Crystal & Symmetry & System & Functional & Remark & Surface energy [J/m²] \\
\hline
CoCu8 intermetallic & I4/mmm, No. 139 & (001) slab, 7.1 Å film & HSE06 & doubtful: it includes the strain energy of another functional's geometry & 1.44 \\
(10-10) Zn3S2Te surface & P63mc, No. 186 & 6.8 Å film & r2SCAN+D3(BJ)+SOC & doubtful: it includes the strain energy of another functional's geometry & 0.74 \\
yttrium nickel germanide YNiGe3 & Cmmm, No. 65 & (100) slab, 4.0 Å film & HSE06 & doubtful: it includes the strain energy of another functional's geometry & 1.25 \\
MgScCu2Ga2 intermetallic & P-3m1, No. 164 & (11-20) slab, 8.5 Å film & vdW-DF3-opt1 & doubtful: it includes the strain energy of another functional's geometry & 1.52 \\
strontium aluminum telluride SrAl2Te4 & I422, No. 97 & (100) slab, 16.4 Å film & PBEsol & - & 0.21 \\
RhNiCu4 intermetallic & P4/mmm, No. 123 & (110) slab, 7.3 Å film & r²SCAN & - & 1.98 \\
CaScBi2 intermetallic & R-3m, No. 166 & (11-20) slab, 12.7 Å film & PBEsol & - & 0.69 \\
SrNi2Ga2 & I4/mmm & (101) surface, 11.5 Å film & r²SCAN & - & 1.01 \\
tantalum molybdenum carbide Ta2Mo2C3 & C2/m, No. 12 & (001) slab, 15.6 Å film & PET-OMAD-S (machine-learned potential) & - & 2.29 \\
(110) IrGeP surface & Pmn21, No. 31 & 10.1 Å film & PBEsol & - & 1.46 \\
Ga2AlBAs4 & R3m & (11-20) surface, 9.6 Å film & SevenNet-0 (machine-learned potential) & - & 0.33 \\
magnesium cadmium mercury selenide Mg2CdHgSe4 & Cm, No. 8 & (010) slab, 10.7 Å film & r²SCAN & - & 0.41 \\
TaW intermetallic & Fd-3m, No. 227 & (311) slab, 3.9 Å film & HISS & doubtful: it includes the strain energy of another functional's geometry & 3.68 \\
Co2ZnSi & Fm-3m & (110) surface, 3.9 Å film & MACE-MPA-0 (machine-learned potential) & - & 1.41 \\
MgYHgTl intermetallic & F-43m, No. 216 & (110) slab, 7.6 Å film & SevenNet-0 (machine-learned potential) & - & 0.52 \\
Fe3Co2Pt4Ni intermetallic & Pmm2, No. 25 & (110) slab, 4.3 Å film & HSE12s & doubtful: it includes the strain energy of another functional's geometry & 1.56 \\